Calculated properties

We ran HISS on a (110) slab of orthorhombic platinum monosilicide (6.1 Å film) and found that its calculated band gap is 0.00 eV. In the lab, bulk PtSi (B31, Pnma) shows a band gap of 0 eV (a metal, no gap).

When ZrNb2MoS8 (space group Imm2) is calculated with rVV10, the spin polarization near EF is -6.90 % and the highest spin moment of any atom is 0.382 μ_B.

When a neutral vanadium-on-Sc antisite defect in ScV2Ga4 (space group I4/mmm) (28-atom cell, from the pure elements) is calculated with MACE-MPA-0 (machine-learned potential), the defect formation energy is 1.89 eV.

When VPt4S3Se7 (space group Cm) is calculated with DFT (LDA), the DOS near EF (about ±0.4 eV) is 0.377 states/eV per atom, the spin polarization near EF is 45.65 % and the highest spin moment of any atom is 1.283 μ_B.

We ran r²SCAN+D3(BJ) on a two-dimensional structure of Hf3TaS2Se6 (space group P2/m) (1 layer) and found that its mean nearest-neighbor separation is 2.583 angstrom, its thickness excluding van der Waals radii is 3.279 angstrom, its cell length a is 3.653 angstrom and its unit cell dimension b is 12.68 angstrom.

When ordered AlSb0.75P0.25 (space group P-43m) is calculated with hybrid DFT (HSE06), the calculated largest energy gap near the Fermi level is 1.491 eV and the calculated energy gap between occupied and unoccupied states is 1.491 eV.

When RuZn2Si (space group P6_3/mmc) is calculated with PET-OMat-S (machine-learned potential), the atomic volume is 15.0 Å³/atom.

We ran DFT (r2SCAN) on a (10-11) slab of Co2PtNi2 (space group R-3m) (4.4 Å film) and found that its magnetic moment per atom is 1.23 μB/atom.